Computed values

monoclinic Na₂NbO₂(AsO₄) (C2/c), (110) surface, outermost layer 2 O, subsurface Na, from the bulk band edges by DFT (r2SCAN) => E_vac − E_VBM 7.41 eV
orthorhombic Sr₃GeO (Pnma), H interstitial by r²SCAN+rVV10 with HSE06 band edges => transition level ε(1−/1+) measured from the VBM 0.41 eV, transition level ε(1−/1+) measured down from the CBM 0.32 eV
monoclinic MgPtAu₂O₄(11-1) surface (P2/m), outermost layer 2 O, subsurface MgPtAu₂ by DFT (r2SCAN) => outward shift δz of outer O atoms with respect to mid-slab -0.05 angstrom
Sr2InTaO6 (P21/c), Li on Sr's site, in the growth that favours it most by r²SCAN with HSE06 band edges => formation energy at the VBM for charge state +1 1.65 eV, formation energy at the VBM for charge state 0 2.35 eV, formation energy at the VBM for charge state -1 3.30 eV
monoclinic BiInS₃ (P2₁/m), Co atom occupying an In lattice site, optimal growth conditions for forming the defect by r²SCAN+rVV10 with HSE06 band edges => midgap formation energy 1.00 eV
tetragonal RuIn₃(100) surface (P4₂/mnm), outermost layer RuIn₂, subsurface RuIn₂ by DFT (r2SCAN) => work function Φ 4.20 eV
hexagonal LaSeF (P6₃/mmc), Ni atom occupying a La lattice site by hybrid DFT (HSE06) => transition level ε(1−/0) measured from the VBM 0.10 eV, transition level ε(1−/0) measured down from the CBM 2.53 eV, transition level ε(2−/1−) measured from the VBM 2.04 eV, transition level ε(2−/1−) measured down from the CBM 0.58 eV
tetragonal CaCuN (P4₂/mmc), H interstitial, optimal growth conditions for forming the defect by r²SCAN with HSE06 band edges => midgap formation energy 1.09 eV
SrCaSn(PO4)2 (P21/m), (001) surface, ending in Sn over O, from the bulk band edges by hybrid DFT (HSE06) => E_vac − E_VBM 6.47 eV
monoclinic Ag₂TeO₄(001) surface (C2/c), outermost layer a half-occupied layer of Ag, subsurface O by DFT (r2SCAN) => E_surf 0.60 J m⁻²
olivine-type Mg₂SiSe₄, Co atom occupying a Mg lattice site, site at 0 0 0, multiplicity 4, Wyckoff letter a by hybrid DFT (HSE06) => transition level ε(1−/0) measured from the VBM 2.36 eV, transition level ε(1−/0) measured down from the CBM 0.71 eV
InP₀.₇₅₆Sb₀.₂₄₄ (F-43m), statistically disordered mixed crystal by r²SCAN+rVV10 => ΔH_f -0.29 eV atom⁻¹